Calculated properties

rev-vdW-DF2//r2SCAN+rVV10 predicts that AlMeCl2 adsorbed on fluorinated α-Al2O3(0001), with 15.3 bridging F per nm² (molecularly adsorbed at 0.73 per nm²) (remark: not checked against measurements; counts from the monomer, though the vapour can be largely dimers) has a ΔE_ads (negative means binding) of -0.34 eV. optB88-vdW//rev-vdW-DF2 predicts that NH₃(a) + Cl(a) → NH₂(a) + HCl(a) on RuAl(100) (Al-terminated) (remark: the same calculation in rev-vdW-DF2 missed its lab check; a lower minimum lies just before the saddle) has an ETS − EIS, with the reactants adsorbed separately as the initial state of 1.66 eV. transition-state theory on HSE06-D3(BJ)//r2SCAN+rVV10 predicts that the reaction Si2H6(g) → Si2H5* + H* (dissociative adsorption; Si2H5 goes to the Ge rest atom and H to the Ge adatom) at an adatom and the nearest rest atom (bare Ge and bare Ge) on clean Ge(111)-2x2, adatom model (in-plane supercell area 1.66 nm²) (remark: r2SCAN+rVV10 missed its lab check on barriers; a lower path may exist) has a lg(r/s⁻¹) per free surface site, gas → TS, 1 Torr, 300 °C of -0.6, a lg(r/s⁻¹) per free surface site, gas → TS, 1 Torr, 400 °C of -0.2, a lg(r/s⁻¹) per free surface site, gas → TS, 1 Torr, 500 °C of 0.0, a base-10 logarithm of the rate constant (s⁻¹) at 300 °C, with the adsorbed state as the initial state of 4.6, a base-10 logarithm of the rate constant (s⁻¹) at 400 °C, with the adsorbed state as the initial state of 5.5 and a base-10 logarithm of the rate constant (s⁻¹) at 500 °C, with the adsorbed state as the initial state of 6.2. HSE06 on r2SCAN geometries gives an O atom (bonded to 2 In, 1 Ga and 1 Zn; 3.35 Å from the defect) at an O vacancy (charge +2; the missing O was bonded to 1 In, 1 Ga and 1 Zn; nearest metals Zn at 2.0 Å, In at 2.3 Å, Ga at 2.5 Å, Zn at 3.1 Å and In at 3.3 Å) in amorphous InGaZnO4 (cooled at 270 K/ps) (remark: such values missed their lab check; a learned potential made the glass; the sign means little, as η is near 1) a ¹⁷O quadrupolar coupling constant C_Q of 1.04 MHz. r2SCAN+rVV10 predicts that a polar Pca2_1 Hf₀.₅Zr₀.₅O₂(001) slab between the Ti faces of two TiN(111) electrodes shorted together (8 cation planes thick, ordered alloy, at -1% biaxial strain, rock-salt TiN strained to fit the film, abrupt single-domain model, polarization counted from cubic fluorite, planes counted from the interface that the polarization points away from) (remark: not checked against measurements) has a cation ⟨q_Bader⟩ in cation layer 1 of 2.22 e, a cation ⟨q_Bader⟩ in cation layer 2 of 2.66 e, a cation ⟨q_Bader⟩ in cation layer 3 of 2.67 e, a cation ⟨q_Bader⟩ in cation layer 4 of 2.67 e, a cation ⟨q_Bader⟩ in cation layer 5 of 2.67 e and a cation ⟨q_Bader⟩ in cation layer 6 of 2.67 e. HSE06 ΔSCF on r2SCAN+rVV10 geometries gives a Sn atom (in C4H12N2Sn; bonded to 2 N, and to 2 Cl of the surface) of reacted Sn(NMe2)4 (split into C4H12Cl2N2Sn (with Cl2 from the slab, with no bond to the surface) and 2 × C2H6N (on Si)) on Si(100)-(2×1) with two Cl atoms per dimer, one at each end (adsorbed at a surface density of 0.85 × 10¹⁴ per cm²) (remark: not checked against measurements; other products may be lower; less sure, as electrons probably drifted into a level that the hole pulls down) a core-level Sn 3d5/2 binding-energy shift (relative to Sn bonded to 4 N in gaseous Sn(NMe2)4) of 0.78 eV. vdW-DF2 predicts that Mo(C₆H₆)₂ on NH-terminated TiN(111), with 1 ML NH in the next-layer N sites (molecularly adsorbed at 1.08 per nm²) (remark: not checked against measurements; an idealized termination) has a ΔE_ads (negative means binding) of -0.56 eV. HSE06 ΔSCF on r2SCAN+rVV10 geometries predicts that a Hf atom (in a molecule with no bond to the surface; bonded to O and 11 C) of intact adsorbed Hf(MeCp)2Me(OMe) on amorphous SiO2 with 4.1 OH per nm² (coverage 0.69 per nm²) (remark: not checked against measurements; one small patch, and a learned potential made the glass; the surface is metastable, as it has a lower form; less sure for a transition metal in a compound) has a core-level Hf 4f7/2 binding-energy shift (relative to Hf bonded to O and 11 C in gaseous Hf(MeCp)2Me(OMe)) of 0.47 eV.